At the hybrid DFT (HSE06) level, MgHg2STe2 (space group I-4m2) shows a calculated direct gap Eg,dir of 0.977 eV.